{"formula": "fivefold site on the (011̄2) surface of GaF₃", "case": "reaction Ga(OH)* + F* + H2O(g) → Ga(OH)2* + HF(g) at a top Ga atom (originally bonded to 5 F), lateral cell area of 2.01 nm²", "xc": "ωB97M-V//r²SCAN+rVV10", "remark": "not checked against measurements", "reaction energy of the ligand's uptake [eV]": -0.05}